{"compound": "alpha-quartz SiO2", "space_group": "P3221", "system": "P on Si's site next to interstitial H, net spin 1 μB at charge -1 and 0 μB at charge -2, in a metastable form at charge -1", "method": "DD-r2SCAN", "remark": "one charge is never the lowest (negative U); the pair isn't bound at some charges; such values missed their lab check", "emission width at 0 K (electron capture at charge -1) [eV]": 0.69, "emission width at 0 K (hole capture at charge -2) [eV]": 0.66}
{"compound": "monoclinic ZrO2", "space_group": "P21/c", "system": "Tc on Zr's site, net spin 2 μB at charge +1 and 3 μB at charge 0", "method": "DFT-r2SCAN", "remark": "such values missed their lab check", "emission width at 0 K (electron capture at charge +1) [eV]": 0.56}
{"compound": "C-type yttria", "system": "substitutional Sn on the Y site (Sn_Y), Y site surrounded by 6 O atoms averaging 2.28 Å away, m_tot(q = -2) = 1 μB, m_tot(q = -3) = 0 μB", "method": "DFT-r2SCAN", "remark": "one charge is never the lowest (negative U); the host also self-traps holes; such values missed their lab check", "emission width at 0 K (hole capture at charge -3) [eV]": 0.46}
{"compound": "β-silicon nitride", "space_group": "P6₃/m, #176", "system": "vacancy–H complex (V_N–Hᵢ), N site with 3 Si ligands, mean bond length 1.74 Å, net spin moment 1 μB when the charge is -1 and 0 μB when it is -2, metastable geometry at charge -1", "method": "DFT-r2SCAN", "remark": "one charge is never the lowest (negative U); such values missed their lab check", "emission width at 0 K (electron capture at charge -1) [eV]": 0.60, "emission width at 0 K (hole capture at charge -2) [eV]": 0.58}
{"compound": "wurtzite gallium nitride", "system": "Al–vacancy complex (Al_Ga–V_N), total magnetic moment 1 μB for q = +2 and 0 μB for q = +1", "method": "DD-r2SCAN", "remark": "one charge is never the lowest (negative U); the pair isn't bound at some charges; such values missed their lab check", "emission width at 0 K (electron capture at charge +2) [eV]": 0.43}
{"compound": "4H-silicon carbide", "space_group": "P6₃mc, #186", "system": "B–vacancy complex (B_C–V_Si), on the hexagonal site of Si and the quasi-cubic site of C, magnetic moment 1 μB at charge +2 and 0 μB at charge +1, metastable configuration at charge +1", "method": "DFT-HSE06", "remark": "it has rearranged away from the named sites; a lower state was found; one charge is never the lowest (negative U); the same atoms are lower as another defect; such values missed their lab check", "emission width at 0 K (electron capture at charge +2) [eV]": 0.38, "emission width at 0 K (hole capture at charge +1) [eV]": 0.32}
{"compound": "wurtzite AlN", "space_group": "P63mc", "system": "Hf on Al's site, net spin 0 μB at charge +1 and 1 μB at charge 0", "method": "DFT-r2SCAN", "remark": "such values missed their lab check", "emission width at 0 K (hole capture at charge 0) [eV]": 0.57}
{"compound": "zinc-blende ZnS", "system": "substitutional vanadium on the Zn site, total magnetic moment 2 μB for q = +1 and 3 μB for q = 0", "method": "HISS", "remark": "such values missed their lab check", "emission width at 0 K (electron capture at charge +1) [eV]": 0.30, "emission width at 0 K (hole capture at charge 0) [eV]": 0.30}
{"compound": "HZO (HfZrO₄)", "space_group": "Pc, #7", "system": "Si–vacancy complex (Si_Hf–V_O), on the O sublattice with 2 Hf and 1 Zr neighbours, average bond length 2.11 Å, total magnetization 0 μB for q = 0 and 1 μB for q = -1, in a metastable structure at q = -1", "method": "DFT-HSE06", "remark": "it has rearranged away from the named sites; the host also self-traps holes; such values missed their lab check", "emission width at 0 K (hole capture at charge -1) [eV]": 0.50}
{"compound": "monoclinic HfO2", "space_group": "P21/c", "system": "Y on Hf's site next to interstitial H, net spin 0 μB at charge 0 and 1 μB at charge -1", "method": "HISS", "remark": "one charge is never the lowest (negative U); the host also self-traps holes; such values missed their lab check", "emission width at 0 K (hole capture at charge -1) [eV]": 0.56}
{"compound": "c-silicon", "system": "Sn–Te complex (Sn_Si–Te_Si), total magnetic moment 1 μB for q = +1 and 0 μB for q = 0", "method": "DD-r2SCAN", "remark": "depends on the cell's size; such values missed their lab check", "emission width at 0 K (electron capture at charge +1) [eV]": 0.05, "emission width at 0 K (hole capture at charge 0) [eV]": 0.05}
{"compound": "zinc-blende gallium arsenide", "space_group": "F4̄3m, #216", "system": "Si–vacancy complex (Si_As–V_As), total magnetic moment 0 μB for q = 0 and 1 μB for q = -1", "method": "DFT-HSE06", "remark": "one charge is never the lowest (negative U); such values missed their lab check", "emission width at 0 K (hole capture at charge -1) [eV]": 0.13}
{"compound": "alpha-aluminum oxide", "system": "Hf–H complex (Hf_Al–Hᵢ), total magnetic moment 1 μB for q = +1 and 0 μB for q = 0", "method": "DD-r2SCAN", "remark": "one charge is never the lowest (negative U); such values missed their lab check", "emission width at 0 K (electron capture at charge +1) [eV]": 0.79, "emission width at 0 K (hole capture at charge 0) [eV]": 0.78}
{"compound": "cubic diamond (carbon)", "system": "Si–vacancy pair (Si_C–V_C), total magnetic moment 2 μB for q = 0 and 1 μB for q = -1", "method": "DFT-HSE06", "remark": "such values missed their lab check", "emission width at 0 K (electron capture at charge 0) [eV]": 0.24, "emission width at 0 K (hole capture at charge -1) [eV]": 0.14}
{"compound": "bixbyite In2O3", "space_group": "Ia-3", "system": "Co on In's site, on the In site with 6 O neighbours at a mean 2.18 Å, net spin 3 μB at charge +1 and 4 μB at charge 0, in a metastable form at charge +1", "method": "DD-r2SCAN", "remark": "such values missed their lab check", "emission width at 0 K (electron capture at charge +1) [eV]": 0.54}
{"compound": "2H-WS2", "space_group": "P63/mmc", "system": "Cl on S's site, net spin 0 μB at charge +1 and 1 μB at charge 0", "method": "HISS", "remark": "such values missed their lab check", "emission width at 0 K (hole capture at charge 0) [eV]": 0.23}
{"compound": "fluorite calcium fluoride", "system": "substitutional Y on the Ca site (Y_Ca), total magnetic moment 1 μB for q = 0 and 0 μB for q = -1, metastable configuration at q = 0", "method": "DFT-r2SCAN", "remark": "one charge is never the lowest (negative U); such values missed their lab check", "emission width at 0 K (hole capture at charge -1) [eV]": 0.57}
{"compound": "β-gallium(III) oxide", "space_group": "C2/m, #12", "system": "Al–vacancy complex (Al_Ga–V_O), mean bond lengths 2.00 Å to the 6 O neighbours of the Ga site and 1.87 Å to the 3 Ga neighbours of the O site, net magnetization 1 μB at charge +1 and 0 μB at charge 0, metastable configuration of charge +1", "method": "DFT-HSE06", "remark": "one charge is never the lowest (negative U); the pair isn't bound at some charges; such values missed their lab check", "emission width at 0 K (electron capture at charge +1) [eV]": 0.54}
{"compound": "periclase (magnesium oxide)", "system": "substitutional Pt on the Mg site (Pt_Mg), total magnetic moment 0 μB for q = +2 and 1 μB for q = +1", "method": "HISS", "remark": "such values missed their lab check", "emission width at 0 K (hole capture at charge +1) [eV]": 0.81}
{"compound": "zinc-blende indium phosphide", "space_group": "F4̄3m, #216", "system": "substitutional Nb on the In site (Nb_In), total magnetic moment 1 μB for q = +1 and 2 μB for q = 0", "method": "DD-r2SCAN", "remark": "such values missed their lab check", "emission width at 0 K (electron capture at charge +1) [eV]": 0.14, "emission width at 0 K (hole capture at charge 0) [eV]": 0.14}
{"compound": "rutile tin dioxide", "system": "substitutional Mo on the Sn site (Mo_Sn), total magnetic moment 1 μB for q = +1 and 2 μB for q = 0", "method": "HISS", "remark": "such values missed their lab check", "emission width at 0 K (hole capture at charge 0) [eV]": 0.60}
{"compound": "IGZO (InGaZnO₄)", "space_group": "P2/m, #10", "system": "Hf–vacancy complex (Hf_In–V_Ga), cations ordered, In site with 6 O at a mean 2.19 Å, net moment 0 μB at charge +2 and 1 μB at charge +1, taken in its metastable configuration at charge +2 and at charge +1", "method": "DD-r2SCAN", "remark": "the same atoms are lower as another defect; the spin is unsure; may be a broken-symmetry spin state; such values missed their lab check", "emission width at 0 K (electron capture at charge +2) [eV]": 0.49}
{"compound": "sinoite (disilicon dinitride oxide)", "system": "substitutional Co on the Si site (Co_Si), total magnetic moment 5 μB for q = 0 and 4 μB for q = -1", "method": "DD-r2SCAN", "remark": "such values missed their lab check", "emission width at 0 K (electron capture at charge 0) [eV]": 0.58, "emission width at 0 K (hole capture at charge -1) [eV]": 0.57}